At the r²SCAN level, a Si vacancy with added 4 H near the interface of nitrided SiO2 on 4H-SiC(11-20) (2.2 Å into the 4H-SiC from interface 1) (remark: one site in one model; the defect moves or rebonds away from this site; not checked against measurements) shows a binding energy against dissociation into 4 free H atoms (positive = bound), with charge +2 conserved of 12.45 eV and a binding energy (positive if bound) relative to 4 free H atoms (Fermi level at the VBM of 4H-SiC) of 13.91 eV.